Calculated properties

| crystal | symmetry | system | theory | remark | result |
|---|---|---|---|---|---|
| amorphous In-Ga-O with In:Ga = 1:5 | - | O atom (neighbours Ga at 1.82 Å (which has 4 O), Ga at 1.86 Å (4 O), In at 2.23 Å (6 O)), sample 3, generated by quenching, no defect introduced | r²SCAN ΔSCF | not checked against measurements; a learned potential made the glass | core-level O 1s binding-energy shift (relative to its element's mean in the defect-free film) 0.11 eV |
| (0001) GaN capped with Al₂O₃ | - | O atom (bonded to 2 Al at 1.75 to 1.85 Å and 1 Ga at 1.96 Å; 3.9 Å from the defect's centre; 1.1 Å into the amorphous Al2O3 from the interface at the Ga face (0001) of GaN) at an N vacancy (charge +3; 1.5 Å into the GaN from the interface at the Ga face (0001) of GaN) in a stack | r²SCAN ΔSCF on HSE06 geometries | atoms' shifts narrowly missed their lab check; one small model of the interface; the glass has partly ordered; includes a wider rearrangement of the stack; atoms move off their sites | core-level O 1s binding-energy shift (relative to the mean line inside the amorphous Al2O3 without the defect) 0.80 eV |
| amorphous In-Ga-Zn oxide (In:Ga:Zn = 3:1:1) | - | O atom (neighbours Ga at 1.85 Å (which has 4 O), In at 2.11 Å (6 O), In at 2.19 Å (4 O); 2.78 Å from the defect) at interstitial H (charge -1; as H on metal; nearest metals In at 1.8 Å, In at 1.9 Å, In at 3.1 Å, In at 3.3 Å and Ga at 3.4 Å) | r²SCAN ΔSCF | not checked against measurements; a learned potential made the glass; usually not the lowest form at this charge; without the cell's charged background, about 0.2 eV higher per unit of positive charge | core-level O 1s binding-energy shift (relative to its element's mean in the defect-free film) -0.24 eV |
| a-In–Ga–Zn–O with cation ratio In:Ga:Zn = 2:3:1 | - | O atom (of a hydroxyl; neighbours Ga at 1.88 Å (which has 4 O), In at 2.22 Å (5 O); H at 0.978 Å; 0.98 Å from the defect) at interstitial H (charge +1; as a hydroxyl; nearest metals Ga at 2.3 Å, Zn at 2.5 Å, In at 2.6 Å, Ga at 3.0 Å and In at 3.2 Å) | LAK ΔSCF on r²SCAN geometries | a learned potential made the glass; without the cell's charged background, about 0.2 eV higher per unit of positive charge | core-level O 1s binding-energy shift (relative to its element's mean in the defect-free film) 1.90 eV |
| 4H-SiC(11-20)/SiO₂ interface structure | - | O atom (bonded to 2 Si at 1.64 to 1.65 Å with an angle of 144°; 2.4 Å from the defect's centre; 3.9 Å into the amorphous SiO2 from the interface) at an O vacancy (charge 0; 3.9 Å into the amorphous SiO2 from the interface) in a stack | HSE06 ΔSCF | atoms' shifts narrowly missed their lab check; one small model of the interface | core-level O 1s binding-energy shift (relative to the same atom without the defect) -0.28 eV |
| a-In–Ga–Zn–O with cation ratio In:Ga:Zn = 4:2:3 | - | O atom (of those within 4 Å) whose 1s level changes most at interstitial H (charge -1) | HSE06 ΔSCF on r²SCAN geometries | not checked against measurements; a learned potential made the glass; without the cell's charged background, about 0.2 eV higher per unit of positive charge; some sites include a lasting rearrangement of the glass; most sites probably have a lower form | core-level O 1s binding-energy shift (relative to its element's mean in the defect-free film, mean over 24 sites) -0.35 eV; core-level O 1s binding-energy shift (relative to its element's mean in the defect-free film, lowest of 24 sites) -1.22 eV; core-level O 1s binding-energy shift (relative to its element's mean in the defect-free film, highest of 24 sites) 0.60 eV |
| SiO₂ on (111) silicon | - | O atom (bonded to 2 Si at 1.61 to 1.62 Å with an angle of 124°; 3.4 Å from the defect's centre; 5.8 Å into the amorphous SiO2 from the interface) at an O vacancy (charge 0; 2.5 Å into the amorphous SiO2 from the interface) in a stack | HSE06 ΔSCF | atoms' shifts narrowly missed their lab check; one small model of the interface | core-level O 1s binding-energy shift (relative to the same atom without the defect) 0.06 eV |
| amorphous SiO₂ with an amorphous Hf₀.₅Zr₀.₅O₂ overlayer | - | O atom (bonded to 3 Hf at 2.00 to 2.21 Å; 3.5 Å from the defect's centre; 4.4 Å into the amorphous Hf0.5Zr0.5O2 from the interface) at interstitial H (charge -1; 3.0 Å into the amorphous Hf0.5Zr0.5O2 from the interface) in a stack | HSE06 ΔSCF | atoms' shifts narrowly missed their lab check; one small model of the interface | core-level O 1s binding-energy shift (relative to the same atom without the defect) -0.12 eV |
| monoclinic ZrO₂(010) sandwiched between TiN(001) electrodes with an excess of 5.5 O atoms/nm² | - | O atom (bonded to 2 Ti at 1.94 to 2.07 Å and 1 Zr at 2.01 Å; 2.7 Å from the defect's centre; 1.7 Å into the monoclinic ZrO2(010) from the electrode's outer plane) at F on O's site (2.0 Å into the monoclinic ZrO2(010) from the electrode's outer plane) in a stack | r²SCAN ΔSCF | atoms' shifts narrowly missed their lab check; one small model of the interface | core-level O 1s binding-energy shift (relative to the same atom without the defect) 0.12 eV |
| amorphous In-Ga-Zn oxide (In:Ga:Zn = 3:2:1) | - | O atom (of those within 4 Å) whose 1s level changes most at an O vacancy holding one H (charge +1) | LAK ΔSCF on r²SCAN geometries | not checked against measurements; a learned potential made the glass; without the cell's charged background, about 0.2 eV higher per unit of positive charge; some sites include a lasting rearrangement of the glass | core-level O 1s binding-energy shift (relative to its element's mean in the defect-free film, mean over the 3 sites where it's bonded to 1 In and 2 Ga) -0.27 eV; core-level O 1s binding-energy shift (relative to its element's mean in the defect-free film, mean over the 3 sites where it's bonded to 1 In, 2 Ga and 1 Zn) 0.94 eV |
| amorphous InGaZn₄O₇ with an amorphous Al₂O₃ overlayer | - | O atom (bonded to 1 Ga at 1.84 Å, 2 Zn at 1.95 to 2.05 Å and 1 In at 2.21 Å; 3.0 Å from the defect's centre; 4.1 Å into the amorphous InGaZn4O7 from the interface) at C on O's site with added H (charge 0; spin moment 1 μB; 1.4 Å into the amorphous InGaZn4O7 from the interface) in a stack | r²SCAN ΔSCF on HSE06 geometries | atoms' shifts narrowly missed their lab check; one small model of the interface; the mean of any spin-split line; includes a wider rearrangement of the stack; atoms move off their sites | core-level O 1s binding-energy shift (relative to the same atom without the defect) 0.62 eV |
| TiN(001)/a-HfO₂/a-SiO₂/TiN(001) with 1.7 nm⁻² of excess O | - | O atom (bonded to 3 Hf at 1.95 to 2.21 Å; 3.3 Å from the defect's centre; 4.3 Å into the amorphous HfO2 from the electrode's outer plane) at Cl on O's site (2.4 Å into the amorphous HfO2 from the electrode's outer plane) in a stack | r²SCAN ΔSCF | atoms' shifts narrowly missed their lab check; one small model of the interface; the stack has a lower, rebuilt form; includes a wider rearrangement of the stack; the shift's zero is unsure by a few tenths of an eV | core-level O 1s binding-energy shift (relative to the mean line 3 to 5.5 Å from the metal in the amorphous HfO2 without the defect) 0.75 eV |
| a-In–Ga–Zn–O with cation ratio In:Ga:Zn = 2:1:3 | - | O atom (of a hydroxyl; neighbours Ga at 1.98 Å (which has 4 O), Zn at 2.25 Å (5 O), In at 2.29 Å (6 O); H at 0.975 Å; 0.97 Å from the defect) at interstitial H (charge +1; as a hydroxyl; nearest metals Ga at 2.4 Å, Zn at 2.6 Å, Zn at 2.7 Å, In at 2.7 Å and Ga at 3.0 Å) | HSE06 ΔSCF on r²SCAN geometries | a learned potential made the glass; without the cell's charged background, about 0.2 eV higher per unit of positive charge | core-level O 1s binding-energy shift (relative to its element's mean in the defect-free film) 1.87 eV |
| a-SiO₂ functionalized with OH at 4.1 groups/nm² | - | O atom (bonded to H, and to Si of the surface; donating an H bond to O) of intact adsorbed OH, adsorbate coverage of 0.69 per nm² | r²SCAN ΔSCF on r²SCAN+rVV10 geometries | not checked against measurements; one small patch, and a learned potential made the glass; the surface is metastable, as it has a lower form; a bond of the surface opens | core-level O 1s binding-energy shift (relative to O bonded to 2 H in gaseous H2O) -2.10 eV; initial-state part of the O 1s shift (relative to O bonded to 2 H in gaseous H2O) -0.19 eV; final-state (screening) part of the O 1s shift (relative to O bonded to 2 H in gaseous H2O) -1.91 eV |
| amorphous In-Ga-Zn oxide (In:Ga:Zn = 1:4:1) | - | O atom (neighbours Ga at 1.84 Å (which has 4 O), Zn at 2.04 Å (5 O), Ga at 2.18 Å (5 O), In at 2.27 Å (6 O)), defect-free, quenched sample 5 | HSE06 ΔSCF on r²SCAN geometries | not checked against measurements; a learned potential made the glass | core-level O 1s binding-energy shift (relative to its element's mean in the defect-free film) -0.57 eV |
| hydroxylated wurtzite ZnO(0001) (5.6 bridging OH/nm²) | - | O atom (in C2H7GaNO; bonded to H and Ga) of the adsorbed product of the step O-Ga(NMe2)2* + H2O → O-Ga(NMe2)(OH)* + HNMe2 (earlier: Ga(NMe2)3 monomer binds at O-H and loses NMe2 as HNMe2), adsorbate coverage of 0.92 per nm² | PBEsol ΔSCF on r²SCAN+rVV10 geometries | not checked against measurements; the slab has an unscreened polarization field; the product may have lower forms | core-level O 1s binding-energy shift (relative to O bonded to 2 H in gaseous H2O) -5.45 eV |
| amorphous InGaZn₄O₇ with an amorphous HfO₂ overlayer | - | O atom (bonded to 1 Ga at 1.88 Å, 2 Zn at 1.97 to 2.02 Å and 1 Hf at 2.30 Å; 2.6 Å from the defect's centre; 0.8 Å into the amorphous InGaZn4O7 from the interface) at an O vacancy with added F (charge +1; 1.8 Å into the amorphous HfO2 from the interface) in a stack | HSE06 ΔSCF | atoms' shifts narrowly missed their lab check; one small model of the interface | core-level O 1s binding-energy shift (relative to the same atom without the defect) 0.33 eV |
| a-In–Ga–Zn–O with cation ratio In:Ga:Zn = 1:2:1 | - | O atom (neighbours Ga at 1.80 Å (which has 4 O), Ga at 1.85 Å (4 O), Zn at 2.11 Å (4 O); 2.68 Å from the defect) at an O vacancy holding one H (charge -1; as H on metal; the missing O was bonded to 2 Ga and 1 Zn; nearest metals Ga at 1.4 Å, Ga at 2.1 Å, Zn at 2.6 Å, Ga at 2.9 Å and Ga at 3.1 Å) | r²SCAN ΔSCF | not checked against measurements; a learned potential made the glass; it may ionize in a larger cell; metals trap two of the electrons, and in HSE06 such forms are almost never as stable as charge +1; without the cell's charged background, about 0.2 eV higher per unit of positive charge | core-level O 1s binding-energy shift (relative to its element's mean in the defect-free film) -0.35 eV |
| HfO₂/SiO₂/Si₀.₇₅Ge₀.₂₅(001) (channel strained to Si) | - | O atom (bonded to 2 Si at 1.62 to 1.64 Å with an angle of 131°; 4.7 Å from the defect's centre; 0.9 Å into the amorphous SiO2 from the Si0.75Ge0.25/SiO2 interface at the channel's upper face) at a Si vacancy with added 4 H (charge 0; 3.0 Å into the Si0.75Ge0.25 from the Si0.75Ge0.25/SiO2 interface at the channel's upper face) in a stack | HSE06 ΔSCF | atoms' shifts narrowly missed their lab check; one small model of the interface; the alloy is an ordered stand-in | core-level O 1s binding-energy shift (relative to the mean line inside the amorphous SiO2 on the channel's upper face without the defect) -0.58 eV |
| hydroxylated (0001) slab of hexagonal La₂O₃ (OH coverage: 10.0 nm⁻²) | - | O atom (in C6H19N3OTa; bonded to H and Ta, and to 2 La of the surface; donating an H bond to O) of the adsorbed product of the step O-Ta(NMe2)4* + H2O → O-Ta(NMe2)3(OH)* + HNMe2 (earlier: Ta(NMe2)5 binds at O-H and loses NMe2 as HNMe2), adsorbate coverage of 0.83 per nm² | r²SCAN ΔSCF on r²SCAN+rVV10 geometries | its lab check passed, but had no case like this; one of several forms of this termination; the surface is metastable, as it has a lower form; the substrate's O line converged slowly; the product may have lower forms; a little less sure, as it converged slowly | core-level O 1s binding-energy shift (relative to the substrate's own line) 2.58 eV; final-state (screening) part of the O 1s shift (relative to the substrate's own line) 1.10 eV |
| monoclinic HfO₂(001) film on an amorphous SiO₂ substrate | - | O atom (bonded to 1 H at 0.96 Å and 3 Hf at 2.18 to 2.25 Å; bonded to the added H; 5.9 Å into the monoclinic HfO2 from the interface) at interstitial H (charge +1; 5.6 Å into the monoclinic HfO2 from the interface) in a stack | HSE06 ΔSCF | atoms' shifts narrowly missed their lab check; one small model of the interface | core-level O 1s binding-energy shift (relative to the same atom without the defect) 2.60 eV |
| amorphous Ga₂O₃ (a-Ga₂O₃) | - | O atom (neighbours Ga at 1.85 Å (which has 4 O), Ga at 1.89 Å (4 O), Ga at 2.07 Å (5 O); 2.68 Å from the defect) at interstitial H (charge -1; as H on metal; nearest metals Ga at 1.6 Å, Ga at 2.3 Å, Ga at 3.0 Å, Ga at 3.1 Å and Ga at 3.2 Å) | r²SCAN ΔSCF | not checked against measurements; a learned potential made the glass; usually not the lowest form at this charge; without the cell's charged background, about 0.2 eV higher per unit of positive charge | core-level O 1s binding-energy shift (relative to its element's mean in the defect-free film) -0.30 eV |
| amorphous In-Zn-O with In:Zn = 1:3 | - | O atom (neighbours Zn at 1.87 Å (which has 3 O), Zn at 2.02 Å (4 O), Zn at 2.08 Å (4 O), In at 2.26 Å (5 O); 1.49 Å from the defect) at an O vacancy (charge +2; the missing O was bonded to 1 In and 3 Zn; nearest metals Zn at 2.1 Å, Zn at 2.1 Å, In at 2.5 Å, Zn at 2.8 Å and In at 3.3 Å) | LAK ΔSCF on r²SCAN geometries | not checked against measurements; a learned potential made the glass; without the cell's charged background, about 0.2 eV higher per unit of positive charge | core-level O 1s binding-energy shift (relative to its element's mean in the defect-free film) 1.09 eV |
| TiO₂(001) (anatase, hydroxylated, terminal OH at 4.7 nm⁻²) | - | O atom (in C2H4O; bonded to C, and to Ti of the surface) of reacted MeCHO (turned into C2H5O2 (with OH from the slab, on Ti)), adsorbate coverage of 0.78 per nm² | r²SCAN ΔSCF on r²SCAN+rVV10 geometries | not checked against measurements; the real surface's full reconstruction is left out; other products may be lower | core-level O 1s binding-energy shift (relative to O bonded to C in gaseous MeCHO) -1.94 eV; initial-state part of the O 1s shift (relative to O bonded to C in gaseous MeCHO) 0.77 eV; final-state (screening) part of the O 1s shift (relative to O bonded to C in gaseous MeCHO) -2.71 eV |
| amorphous Al2O3 on β-Ga2O3(-201) | - | O atom (bonded to 2 Al at 1.80 to 1.83 Å and 1 Ga at 1.95 Å; 2.6 Å from the defect's centre; 1.2 Å into the amorphous Al2O3 from the interface) at an O vacancy (charge 0; 0.8 Å into the β-Ga2O3 from the interface) in a stack | HSE06 ΔSCF | atoms' shifts narrowly missed their lab check; one small model of the interface; the glass has partly ordered; includes this model's interface dipole | core-level O 1s binding-energy shift (relative to the mean line inside the β-Ga2O3 without the defect) 1.03 eV |
| monoclinic HfO₂ | - | Nb(Hf)–Ba(Hf), charge -1, atom: O with 1 Nb at 1.87 Å, 1 Hf at 2.13 Å and 1 Ba at 2.59 Å, 1.9 Å from the defect | PBEsol ΔSCF on r²SCAN geometries | such values missed their lab check | core-level O 1s binding-energy shift (relative to the same site in the perfect crystal) -0.08 eV; core-level O 1s binding-energy shift (relative to the mean over O's sites in the perfect crystal) -0.32 eV |
| Si(001)/SiO₂/Hf₀.₅Zr₀.₅O₂ stack | - | O atom (bonded to 2 Si at 1.61 to 1.70 Å with an angle of 160°; 1.7 Å from the defect's centre; at the Si/SiO2 interface at the channel's lower face) at a Si dangling bond (backed by two Si and one O) (charge -1; 0.1 Å into the Si from the Si/SiO2 interface at the channel's lower face) in a stack | HSE06 ΔSCF | atoms' shifts narrowly missed their lab check; one small model of the interface | core-level O 1s binding-energy shift (relative to the same atom without the defect) -1.09 eV |
| unpassivated silicon (100) in the p(2×2) tilted-dimer structure | - | O atom (in O4Ru; bonded to Ru, and to Si of the surface; O-Ru 2.04 Å, O-surface Si 1.60 Å; one of 2 alike) of reacted RuO4 (inserted into a surface Si-Si bond), adsorbate coverage of 0.85 per nm² | r²SCAN ΔSCF on r²SCAN+rVV10 geometries | not checked against measurements; other products may be lower | core-level O 1s binding-energy shift (relative to O bonded to Ru in gaseous RuO4) -4.54 eV; initial-state part of the O 1s shift (relative to O bonded to Ru in gaseous RuO4) -2.52 eV; final-state (screening) part of the O 1s shift (relative to O bonded to Ru in gaseous RuO4) -2.02 eV |
| monoclinic ZrO₂ | P2₁/c, #14 | Ge(Zr)–Ga(Zr), charge -3, atom: O with 1 Ga at 1.93 Å and 2 Zr at 2.13 to 2.16 Å, 1.9 Å from the defect | PBEsol ΔSCF on r²SCAN geometries | such values missed their lab check | core-level O 1s binding-energy shift (relative to the same site in the perfect crystal) -1.02 eV; core-level O 1s binding-energy shift (relative to the mean over O's sites in the perfect crystal) -0.80 eV |
| a-HfO₂/1L-WS₂ heterostructure | - | O atom (bonded to 1 H at 0.96 Å and 2 Hf at 2.09 to 2.26 Å; bonded to the added H; 1.3 Å into the amorphous HfO2 from the interface) at interstitial H (charge +1; 0.5 Å into the amorphous HfO2 from the interface) in a stack | PBEsol ΔSCF on HSE06+D3(BJ) geometries | atoms' shifts narrowly missed their lab check; one small model of the interface | core-level O 1s binding-energy shift (relative to the same atom without the defect) 2.17 eV; initial-state part of the O 1s shift (relative to the same atom without the defect) 1.41 eV; final-state (screening) part of the O 1s shift (relative to the same atom without the defect) 0.76 eV |
| Si(110)/SiO₂/HfO₂ stack | - | O atom (bonded to 1 Si at 1.59 Å and 1 Hf at 1.97 Å with an angle of 129°; 3.0 Å from the defect's centre; 0.3 Å into the amorphous SiO2 from the SiO2/HfO2 interface nearest the channel's upper face) at an O vacancy (charge 0; 0.9 Å into the amorphous HfO2 from the SiO2/HfO2 interface nearest the channel's upper face) in a stack | r²SCAN ΔSCF on HSE06 geometries | atoms' shifts narrowly missed their lab check; one small model of the interface | core-level O 1s binding-energy shift (relative to the same atom without the defect) -0.04 eV |
| amorphous Ga-Zn oxide (Ga:Zn = 1:2) | - | O atom (neighbours Ga at 1.96 Å (which has 4 O), Zn at 2.02 Å (4 O), Ga at 2.07 Å (4 O), Zn at 2.10 Å (4 O); 2.48 Å from the defect) at an O vacancy (charge +2; the missing O was bonded to 1 Ga and 3 Zn; nearest metals Ga at 2.1 Å, Zn at 2.3 Å, Zn at 2.4 Å, Zn at 2.5 Å and Zn at 3.2 Å) | r²SCAN ΔSCF | not checked against measurements; a learned potential made the glass; without the cell's charged background, about 0.2 eV higher per unit of positive charge | core-level O 1s binding-energy shift (relative to its element's mean in the defect-free film) 0.89 eV |